DFT results

Calculations on a surface Ga atom (bonded to 3 N, and to Cl of the adsorbate; 1.9 Å below the adsorbate-free surface's top heavy atom) beside reacted SiMe3Cl (split into C3H10OSi (with OH from the slab, with no bond to the surface) and Cl (on Ga)) on GaN(0001) with 0.75 ML OH and 0.25 ML H2O together capping every top Ga atom (areal coverage of 0.95 per square nanometer) with HSE06 ΔSCF on r2SCAN+rVV10 geometries (remark: its lab check passed, but had no case like this; the slab has an unscreened polarization field; the surface is metastable, as it has a lower form; the slab's own field lowers the top's lines by roughly 0.2 eV against the substrate's; other products may be lower) yield a Ga 2p3/2 chemical shift referenced to the substrate's own Ga 2p3/2 line of 0.11 eV. With PBEsol ΔSCF on r2SCAN+rVV10 geometries, we obtain for a Ga atom (in C2H6Ga; bonded to 2 C, and to 2 Cl of the surface) of reacted GaMe3 (split into C2H6ClGa (with Cl from the slab, on Cl) and CH3 (on Ge)) on Si0.5Ge0.5(100)-(2×1), with one Cl on each dimer atom (coverage 0.82 per nm²) (remark: not checked against measurements; one random arrangement of the alloy; other products may be lower) a shift in gallium 2p3/2 core-electron binding energy (ΔCEBE) from Ga bonded to 3 C in the free Ga(CH₃)₃ molecule of -0.28 eV. With r2SCAN ΔSCF on r2SCAN+rVV10 geometries, we obtain for a surface Ga atom (bonded to 3 As, and to O of the adsorbate; 0.4 Å below the adsorbate-free surface's top heavy atom) beside intact adsorbed hexafluoroacetylacetone (enol) on pristine GaAs (110) facet (areal coverage of 0.74 per square nanometer) (remark: its lab check passed, but had no case like this) a Ga 2p3/2 chemical shift referenced to the substrate's own Ga 2p3/2 line of 0.02 eV, a Ga 2p3/2 XPS shift due to initial-state effects, measured from the substrate's own peak of -0.39 eV and a ΔBE_final(Ga 2p3/2) vs. substrate peak of 0.41 eV. Calculations on a Ga atom (in C2H6Ga; bonded to 2 C, and to N and Ti of the surface) of the adsorbed product of the step GaMe3 → GaMe2* + Me* on pristine TiN (100) facet (areal coverage of 0.86 per square nanometer) with r2SCAN ΔSCF on r2SCAN+rVV10 geometries (remark: not checked against measurements; the program warned about the relaxation's electronic state; the product may have lower forms) yield a work-function-corrected Ga 2p3/2 core-level shift relative to Ga bonded to 3 C in gaseous GaMe3 (adsorbate-free surface Φ added) of -4.18 eV, an initial-state part of the Ga 2p3/2 shift (relative to Ga bonded to 3 C in gaseous GaMe3, after adding the adsorbate-free surface's work function) of -1.13 eV and a final-state (screening) part of the Ga 2p3/2 shift (relative to Ga bonded to 3 C in gaseous GaMe3, after adding the adsorbate-free surface's work function) of -3.05 eV.